{"formula": "Mo3Ir", "sg": "Pm-3n", "xc": "PBEsol", "remark": "the lattice has imaginary phonons at 295 K in one or more functionals", "lattice parameter along the a axis [Å]": 4.9406, "experiment": "a = 4.968 Å (A15)"}
{"formula": "the gas-phase reaction SiH2(CH3)2 → Si(CH3)2 + H2", "xc": "r2SCAN+rVV10//PBE0-D3(BJ)", "remark": "not checked against measurements", "heat of reaction, ΔH, at 298 K [kJ mol⁻¹]": 246.7}
{"formula": "β-Ga2O3", "sg": "C2/m", "case": "N_i defect, total magnetization (μB): 1 for q = 0, 0 for q = -1, metastable minimum for q = -1", "xc": "HISS + one-dimensional multiphonon theory with HSE06 coupling", "remark": "such values missed their lab check badly, and real capture can be far faster", "electron capture cross section by direct multiphonon emission at 300 K for the defect in charge state 0 [cm²]": 1.5e-16}
{"formula": "amorphous In-Ga-Zn oxide (In:Ga:Zn = 4:1:1)", "case": "O atom (bonded to 4 In; 3.32 Å from the defect) at an O vacancy holding two H (charge 0; as two H on metals; the missing O was bonded to 4 In; nearest metals In at 2.2 Å, In at 2.2 Å, In at 2.2 Å, In at 2.3 Å and In at 3.7 Å)", "xc": "r2SCAN", "remark": "not checked against measurements; a learned potential made the glass; includes a lasting rearrangement of the glass; with the core hole its sign may differ", "initial-state oxygen 1s core-electron binding energy minus its mean value in the film without defects [eV]": -0.34, "initial-state O 1s core-level binding energy shift relative to the same atom in the defect-free structure [eV]": -0.13}
{"formula": "monoclinic InGaZnO4 (indium gallium zinc oxide)", "sg": "P2/m", "case": "V_Ga-H_i pair, cation-ordered cell, M = 1 μB at charge -1, M = 0 μB at charge -2", "xc": "HISS", "remark": "one charge is never the lowest (negative U); such values missed their lab check", "0 K emission peak width (FWHM) for capture of a CBM electron by the -1 charge state [eV]": 0.50, "emission linewidth at 0 K for hole capture by the -2 charge state [eV]": 0.41}
{"formula": "gaseous Sb(SiH3)", "case": "name: (silyl)antimony", "xc": "binary-encounter-Bethe (BEB) theory on Hartree-Fock orbitals with an ωB97M-V threshold", "remark": "not checked against measurements", "total ionisation cross section σ_ion for 70 eV electrons [Å²]": 9.64, "total ionisation cross section σ_ion for 100 eV electrons [Å²]": 8.66, "total ionisation cross section σ_ion for 200 eV electrons [Å²]": 6.14, "total ionisation cross section σ_ion for 500 eV electrons [Å²]": 3.30, "total ionisation cross section σ_ion for 1000 eV electrons [Å²]": 1.93}
{"formula": "adsorbed Al(N(CH3)2)Br2 on the Al-terminated (110) facet of Al3Ta", "xc": "r2SCAN+rVV10//rev-vdW-DF2", "remark": "the same calculation in rev-vdW-DF2 missed its lab check", "E_ad (negative = bound) [eV]": -2.98, "ΔE_form, energy zero set by solid Al and HBr, CH4, NH3 and H2 gases [eV]": -3.36}
{"formula": "OH-terminated α-Al2O3(0001) with 15.3 bridging OH nm⁻²", "case": "band of the bend of OH bonded to two Al (the higher in wavenumber of 2 such; 4 modes per cell) at the reacting site before the step O-H* + Hf(OMe)4 → O-Hf(OMe)3* + MeOH, slab model with a cell area of 1.4 nm²", "xc": "r2SCAN+rVV10", "remark": "such values missed their lab check in r2SCAN+rVV10", "harmonic vibrational frequency (intensity-weighted average) [1/cm]": 941, "harmonic band position after H → D exchange [1/cm]": 708}
{"formula": "the reaction Rh(acac)(cod)(g) + 11 O2(g) → Rh(s) + 11 CO2(g) + 2 CO(g) + 19/2 H2(g)", "case": "acac: acetylacetonate, cod: 1,5-cyclooctadiene", "xc": "r2SCAN+rVV10//rev-vdW-DF2", "remark": "this method missed its lab check, putting depositions too far uphill", "electronic energy change of the reaction, ΔE [eV]": -38.09, "reaction free energy at 200 °C with each gas at 1 bar [eV]": -46.09, "reaction free energy at 300 °C with each gas at 1 bar [eV]": -47.41, "reaction free energy at 400 °C with each gas at 1 bar [eV]": -48.76}
{"formula": "amorphous TiN (a-TiN)", "case": "quenched from the melt", "xc": "PBEsol", "remark": "one sample is partly crystalline; a learned potential made the glass", "typical nearest-neighbour N–N separation [Å]": 2.67, "N-to-closest-Ti separation (typ.) [Å]": 1.98, "typical nearest-neighbour Ti–Ti separation [Å]": 2.76}
{"formula": "an interstitial O2 molecule in amorphous Ga-Zn oxide (Ga:Zn = 1:2)", "case": "at a site beside a void where it rests at charge 0 as a triplet O2 molecule, with O bonded to no metal, and O bonded to no metal, Fermi level at the conduction band minimum, against O2 gas", "xc": "DD-PBE0", "remark": "a learned potential made the glass; not checked against measurements, and a related check on crystals missed; without dispersion; one site in one model", "formation energy in charge state 0 [eV]": 0.34, "formation energy in charge state -1 [eV]": -0.84, "formation energy in charge state -2 [eV]": -2.13}
{"formula": "the gas-phase ion-pair formation e⁻ + IrBr(CO) → Ir(CO)⁺ + Br⁻ + e⁻", "xc": "PBE0-D3(BJ)//ωB97X-D3(BJ)", "remark": "not checked against measurements", "thermodynamic energy threshold E_thr at 0 K [eV]": 8.29}
{"formula": "a free-standing (001) film of 6 cation layers cut from polar orthorhombic (Pca21) Hf0.5Zr0.5O2", "case": "polar axis c, Hf and Zr in alternate planes, 1×2 cell, with 2 × (OH⁻ added on the positive face and H⁺ added on the negative face), doped with 1 Ge for Hf per 53 Å² cell, dopants in the middle layers", "xc": "one-shot HSE06 on r2SCAN+rVV10 orbitals and geometries", "remark": "not checked against measurements; sensitive to the arrangement of H; the k-mesh can miss a band edge", "ionization potential E_vac − E_VBM at the positively polarized surface [eV]": 7.69, "VBM depth below the vacuum level of the negative polar face [eV]": 6.25, "electron affinity of the positive polar surface [eV]": 2.80, "electron affinity (negative polarization face) [eV]": 1.36, "computed band gap (counting any surface states) [eV]": 4.89}
{"formula": "otherwise H-saturated 2×1 Si0.25Ge0.75(001) surface", "case": "band of the rock of SiH3 bonded to Si (mixed with the motion of the slab's own bonds; 4 modes per cell) at the reacting site after the step Si2H6(g) → SiH3* + SiH3* (at the two atoms of one dimer (bare Si and bare Si)), slab model with a cell area of 2.5 nm²", "xc": "rev-vdW-DF2", "remark": "not checked against measurements; the product may have lower forms", "infrared intensity per cell for polarization perpendicular to the surface [km/mol]": 1.0}
{"formula": "AlSb", "sg": "F-43m", "case": "Mg on Al's site, charge -1, no free-carrier scattering, 1e20 defects/cm³", "xc": "HSE06 (partly with r2SCAN force constants) + T-matrix and Boltzmann transport", "remark": "the same calculation in r2SCAN missed its lab check on dopants that give free carriers; the defect's scattering is probably a little low", "lattice thermal conductivity at 300 K with a boundary scattering length of 20 nm [W m⁻¹ K⁻¹]": 5.05, "lattice thermal conductivity at 300 K with a boundary scattering length of 100 nm [W m⁻¹ K⁻¹]": 11.6, "lattice thermal conductivity at 300 K with a boundary scattering length of 1000 nm [W m⁻¹ K⁻¹]": 23.8}
{"formula": "clean 2×1-reconstructed Si(001)", "case": "reaction SnCl2(g) → SnCl2* (addition to dangling bonds; the Sn atom bridges the two sites) at neighbouring atoms of two dimers in one row (bare Si and bare Si), computational cell spanning 2.36 nm^2", "xc": "HSE06-D3(BJ)//r2SCAN+rVV10", "remark": "its k-points omit Γ, so the gap may be too wide", "computed E_gap (thin slab, incl. surface states, before reaction) [eV]": 0.94, "highest occupied orbital energy E_HOMO of the unreacted slab (vacuum level at zero) [eV]": -5.50, "slab LUMO energy relative to vacuum before the reaction step [eV]": -4.56}